crystal & space group & case & functional & result \\
\hline
CuAlTeS & Cc, #9 & - & r2SCAN & mass per unit volume 4.62 g/cm^3; energy above the lowest-energy combination of other phases 45 meV/atom; E$_{coh}$ per atom 3.83 eV atom⁻¹ \\
SrLaCuS$_3$ & Pnma, #62 & - & r2SCAN & mass per unit volume 4.79 g/cm^3; energy above the lowest-energy combination of other phases 14 meV/atom; E$_{coh}$ per atom 5.05 eV atom⁻¹ \\
V$_{36}$CrRh$_{17}$C$_{18}$ & P$\bar{6}$m2, #187 & - & r2SCAN & mass per unit volume 7.81 g/cm^3; energy above the lowest-energy combination of other phases 23 meV/atom; E$_{coh}$ per atom 6.11 eV atom⁻¹; total DOS at the Fermi energy 0.72 per eV per atom \\
Ru$_2$Ge & Pnma, #62 & - & r2SCAN & mass per unit volume 11.06 g/cm^3; energy above the lowest-energy combination of other phases 99 meV/atom; E$_{coh}$ per atom 5.56 eV atom⁻¹; total DOS at the Fermi energy 0.79 per eV per atom \\
Fe$_3$B$_4$ & Immm, #71 & no spin & r2SCAN & mass per unit volume 6.66 g/cm^3; E$_{coh}$ per atom 5.54 eV atom⁻¹; total DOS at the Fermi energy 0.612 per eV per atom \\
Ba2InAlO5 & P63/mmc & - & r2SCAN & mass per unit volume 5.61 g/cm^3; energy above the lowest-energy combination of other phases 18 meV/atom; E$_{coh}$ per atom 5.48 eV atom⁻¹ \\
Ta$_5$Mo$_{11}$ & P4/mmm, #123 & - & r2SCAN & mass per unit volume 12.50 g/cm^3; energy above the lowest-energy combination of other phases 1 meV/atom; E$_{coh}$ per atom 6.53 eV atom⁻¹; total DOS at the Fermi energy 0.42 per eV per atom \\
Cu3Sn3S8 & R-3m & - & r²SCAN+rVV10 & mass per unit volume 4.88 g/cm^3; energy above the lowest-energy combination of other phases 17 meV/atom; E$_{coh}$ per atom 3.84 eV atom⁻¹; total DOS at the Fermi energy 0.25 per eV per atom \\